Calculated properties

formula, system, theory, remark, result
fully H-covered Si(111) surface (one terminal H per first-layer Si), "band of the antisymmetric C-H stretch of CH3 bonded to N (6 modes per cell) at the reacting site after the step Si-H* + Hf(NEtMe)4 → Si-Hf(NEtMe)3* + HNEtMe, 1.2 nm² supercell", DFT-PBEsol, the product may have lower forms, mean harmonic wavenumber weighted by IR intensity 2929 cm^-1
α-cristobalite SiO₂(101) with a single-silanol density of 4.9 nm⁻², "band of the Si-O stretch of OH bonded to Si (mixed with the motion of the slab's own bonds; the 3rd highest in wavenumber of 3 such; one mode per cell) at the reacting site after the step O-H* + Si(nPr)(OMe)3 → O-Si(nPr)(OMe)2* + MeOH, 1.6 nm² supercell", DFT-PBEsol, such values missed their lab check in r2SCAN+rVV10; the product may have lower forms, vibrational frequency in the harmonic approximation 891 cm^-1